r2SCAN+DMFT at 600 K with a fixed double counting predicts that TaMn7Ni8As8 (F-43m, #216) (double counting: fixed, kelvin: 600) has a magnetic-ion PDOS normalized to the total DOS at the poorer DMFT gap edge (0 when the gap is absent or determined by a wide band) of 0.00 %. r2SCAN+DMFT at 600 K with a fixed double counting predicts that Sc2Co3Ru (R-3m) (double counting: fixed, bands: r2scan, kelvin: 600) has a magnetic-ion PDOS normalized to the total DOS at the poorer DMFT gap edge (0 when the gap is absent or determined by a wide band) of 0.00 %. r2SCAN+DMFT at 600 K with a fixed double counting predicts that Co4Zn5 (I4/mmm, #139) (double counting: fixed, bands: r2scan, kelvin: 600) has a magnetic-ion PDOS normalized to the total DOS at the poorer DMFT gap edge (0 when the gap is absent or determined by a wide band) of 0.00 %. PBEsol+DMFT at 600 K with a fixed double counting gives Co2TaGe (P63/mmc, #194) (double counting: fixed, bands: pbesol, kelvin: 600) a magnetic-ion PDOS normalized to the total DOS at the poorer DMFT gap edge (0 when the gap is absent or determined by a wide band) of 0.00 %. PBEsol+DMFT at 600 K with a fixed double counting predicts that Fe5Si3 (Pbam, #55) (double counting: fixed, bands: pbesol, kelvin: 600) has a magnetic-ion PDOS normalized to the total DOS at the poorer DMFT gap edge (0 when the gap is absent or determined by a wide band) of 0.00 %. r2SCAN+DMFT at 600 K with a fixed double counting gives V3B4 (Immm, #71) a magnetic-ion PDOS normalized to the total DOS at the poorer DMFT gap edge (0 when the gap is absent or determined by a wide band) of 0.00 %. r2SCAN+DMFT at 600 K with a fixed double counting gives LaFeGa4Ge2 (P4/mmm, #123) (double counting: fixed, bands: r2scan, kelvin: 600) a magnetic-ion PDOS normalized to the total DOS at the poorer DMFT gap edge (0 when the gap is absent or determined by a wide band) of 0.00 %. r2SCAN+DMFT at 600 K with a fixed double counting predicts that Sr2CoN (I4/mcm, #140) (double counting: fixed, bands: r2scan, kelvin: 600) has a magnetic-ion PDOS normalized to the total DOS at the poorer DMFT gap edge (0 when the gap is absent or determined by a wide band) of 0.00 %. r2SCAN+DMFT at 600 K with a fixed double counting predicts that Ti3Mn3Sn2 (Pn-3m, #224) (double counting: fixed, bands: r2scan, kelvin: 600) has a magnetic-ion PDOS normalized to the total DOS at the poorer DMFT gap edge (0 when the gap is absent or determined by a wide band) of 0.00 %. r2SCAN+DMFT at 600 K with a fixed double counting gives LaFe2Ge2 (I4/mmm) (double counting: fixed, bands: r2scan, kelvin: 600) a magnetic-ion PDOS normalized to the total DOS at the poorer DMFT gap edge (0 when the gap is absent or determined by a wide band) of 0.00 %. PBEsol+DMFT at 600 K with a fixed double counting predicts that Cu2NiS2 (P-421m) (double counting: fixed, bands: pbesol, kelvin: 600) has a magnetic-ion PDOS normalized to the total DOS at the poorer DMFT gap edge (0 when the gap is absent or determined by a wide band) of 0.00 %. PBEsol+DMFT at 600 K with a fixed double counting predicts that FeCo2Pt3 (Cmmm, #65) (double counting: fixed, bands: pbesol, kelvin: 600) has a magnetic-ion PDOS normalized to the total DOS at the poorer DMFT gap edge (0 when the gap is absent or determined by a wide band) of 0.00 % and a mean persistent Fe moment (DMFT) of 2.75 μ_B.